Simulation summary

Calculations on the aqueous cleavage of the B-O bond of B(OH)F-OSi(OH)3 (a cluster model of borosilicate glass) by HF2⁻ with NH4⁺ (3 further explicit waters, etchant at 1 mol/L, its parts already together, an alternative to the lowest path found, associative path) with ωB97M-V/SMD//B3LYP-D4 (remark: this method missed its lab check) yield a maximum Gibbs energy rise from the reactants or any minimum to a later transition state at 25 °C of 50.5 kJ mol⁻¹.
With r2SCAN on HSE06 geometries, we obtain for O on N's site next to interstitial H in BN in F-43m (charge +1, spin 1/2, about C3v symmetry, nucleus: N with 4 B at 1.52 to 1.58 Å, 3.26 Å from the atom with the most spin, mean of 3 alike) (remark: this charge is never the stable one) a quadrupolar coupling constant C$_Q$ for nitrogen-14 of -0.44 MHz and a ∫(ρ↑ − ρ↓) dV over the atom's Voronoi cell of 0.003 electrons.
With r2SCAN ΔSCF, we obtain for an O atom (neighbours Zn at 1.89 Å (which has 4 O), Zn at 1.95 Å (4 O), Zn at 1.98 Å (4 O), Zn at 2.05 Å (4 O); 3.9 Å from the defect) at an O vacancy (charge +2; the missing O was bonded to 2 In and 2 Zn; nearest metals In at 2.2 Å, Zn at 2.2 Å, In at 2.4 Å, Zn at 2.5 Å and Zn at 3.2 Å) in amorphous indium-zinc oxide (1:5 In:Zn) (remark: not checked against measurements; a learned potential made the glass; the structure isn't a minimum in HSE06; without the cell's charged background, about 0.2 eV higher per unit of positive charge) an E$_B$(O 1s) − ⟨E$_B$(O 1s, defect-free film)⟩ of 0.09 eV.
Calculations on single Ca atom on unsupported 1H-phase MoSe$_2$ monolayer with one Mo atom removed with HSE06+rVV10 on r2SCAN+rVV10 geometries (remark: not checked against measurements; leaving the opening costs more) yield an energy barrier for passing through the monolayer from its lowest-energy site of 2.22 eV.